Computed values

Crystal & Method & Remark & Reaction energy to form it from solid ruthenium and gaseous CH$_{4}$, H$_{2}$O and H$_{2}$ [eV] \\
\hline
Ru(C2H4)Cp(CO)2 adsorbed on Ru(10-15) & r2SCAN+rVV10//rev-vdW-DF2 & the same calculation in rev-vdW-DF2 missed its lab check; some starts fell apart, so it may be short-lived & 7.47 \\